DFT results

We ran DFT-r2SCAN on ScNi2Al2 (P4/nmm) and found that its lattice parameter a is 3.809 Å, its unit-cell parameter c is 10.33 Å, its D_calc is 4.792 g cm⁻³, its average nearest-neighbour interatomic distance is 2.454 Å and its smallest interatomic separation is 2.318 Å.
When the (110) Sr3CaZn2 surface (P4/mmm) (5.5-Å-thick slab) is calculated with vdW-DF3-opt1 (remark: doubtful), the electronic density of states near the Fermi level (within about 0.2 eV) is 0.943 states/eV per atom.
We ran rev-vdW-DF2 on AlIn2GaSe2S2 (Cm) (remark: doubtful) and found that its electron effective mass is 0.29 m0.
We ran DFT-HSE06 on the (001) HfAuIn surface (Cmcm) (5.1-Å-thick slab) and found that its work function Φ is 3.90 eV.
When neutral Pt_Sn in Pt5AlSn (P4/mmm) (28-atom supercell, elemental reference states) is calculated with DFT-r2SCAN, the energy of formation is 1.86 eV.
When NbPtCu (P-6m2) is calculated with r²SCAN+SOC (remark: doubtful: it includes the strain energy of another functional's geometry), the formation energy per atom is -0.43 eV per atom.
When the (100) surface of LaRuGe3 (I4mm) (4.4 Å film) is calculated with DFT-HSE06, the computed energy band gap is 0.00 eV.
When the (100) Al3BP3As surface (Pmm2) (9.2-Å-thick slab) is calculated with DFT-HSE06, the surface formation energy is 0.84 J m-2.
When RbKNaCuF6 (F-43m) is calculated with SevenNet-l3i5 (machine-learned potential), the bulk modulus B0 is 44 GPa.
We ran DFT-HSE06 on the (101) Zr4NiCu surface (P4/mcc) (8.0-Å-thick slab) and found that its work function Φ is 3.46 eV.
We ran DFT-PBEsol on the (10-11) Fe2Co3 surface (R-3m) (8.5-Å-thick slab) (remark: not the ground state) and found that its net magnetization is 2.03 μB per atom.
We ran DFT-PBEsol on SrZn3 (R-3m) and found that its formation energy per atom is -0.19 eV per atom.
We ran TM on a neutral Te-on-Y antisite (next to 3 Se and 3 Te) in Y8ZnTe4Se3 (R-3m) (32-atom cell, from the pure elements) (remark: doubtful: it includes the strain energy of another functional's geometry) and found that its energy of formation is 2.14 eV.
When the (10-10) Ca2VIr3 surface (P63/mmc) (4.7-Å-thick slab) is calculated with DFT-HSE06, the work function Φ is 2.93 eV.
We ran DFT-PBEsol on neutral Vac_Pd (next to 2 Si) in Pd5Si (Cmcm) (36-atom host supercell) and found that its electronic density of states near the Fermi level (within about 0.4 eV) is 0.727 states/eV per atom.
When neutral Vac_Be (10-fold site) in Be12W (I4/mmm) (Be-rich case, periodic cell with 52 atoms) is calculated with OFR2 (remark: doubtful: it includes the strain energy of another functional's geometry), the energy of formation is 1.47 eV.